Crystal & Space group & System & Method & Remark & Result \\
\hline
TiReS4 & - & 2D slab, +1.5% biaxial strain in its plane & PBEsol & - & density of states within about 0.2 eV of the Fermi level 0.291 states/eV per atom; energy relative to the unstrained cell 5.435 meV/atom; mean in-plane stress, positive in tension 2.096 N/m \\
Sn2Ge5Si & P3m1 & - & PBEsol & - & density of states within about 0.2 eV of the Fermi level 0.120 states/eV per atom \\
NbPtSe4 & P2/m & at 6 GPa & LDA & - & density of states within about 0.2 eV of the Fermi level 0.684 states/eV per atom \\
TiNiGe2 & Pmn21 & -1.5% biaxial strain in the (001) plane & SCAN & - & density of states within about 0.2 eV of the Fermi level 0.448 states/eV per atom \\
PbHgTe2 & R-3m & at 1 GPa & PBEsol & - & density of states within about 0.2 eV of the Fermi level 0.351 states/eV per atom; mean Fermi velocity 7.312 10⁵ m/s \\
TiTaS4 & Cmmm & - & PBEsol & - & density of states within about 0.2 eV of the Fermi level 0.479 states/eV per atom \\
CaCuAlSb2 & P3m1 & - & vdW-DF-C09 & - & density of states within about 0.2 eV of the Fermi level 0.079 states/eV per atom \\
Sr2CrReO6 & Fm-3m & - & vdW-DF-C09 & doubtful & density of states within about 0.2 eV of the Fermi level 0.510 states/eV per atom \\
SbPbO2 & P63/mmc & - & PBE & - & density of states within about 0.2 eV of the Fermi level 0.320 states/eV per atom \\
In3Ga2 & C2/m & - & LDA & - & density of states within about 0.2 eV of the Fermi level 0.410 states/eV per atom \\
elemental gallium & I-43d & -0.5% biaxial strain in the (111) plane & r2SCAN & - & density of states within about 0.2 eV of the Fermi level 0.373 states/eV per atom; energy relative to the unstrained cell -0.036 meV/atom; mean in-plane stress, positive in tension -0.369 GPa \\
lead palladium oxide & Imma & -0.75% uniaxial strain along [001] & PBE & doubtful & density of states within about 0.2 eV of the Fermi level 0.061 states/eV per atom \\
ZrPtSe4 & P2/m & - & LDA & - & density of states within about 0.2 eV of the Fermi level 0.080 states/eV per atom \\
Zr5CN4 & C2/m & - & LAK & - & density of states within about 0.2 eV of the Fermi level 0.288 states/eV per atom \\
Mo3Co & P4/mmm & on the lattice of Fe3Co & PBE & - & density of states within about 0.2 eV of the Fermi level 1.085 states/eV per atom; mean Fermi velocity 4.000 10⁵ m/s; spin polarisation near the Fermi level -9.71 %; largest spin moment on one atom 0.920 μB \\
BaSrRuO4 & I4mm & -3% biaxial strain in the (001) plane & LAK & - & density of states within about 0.2 eV of the Fermi level 0.424 states/eV per atom \\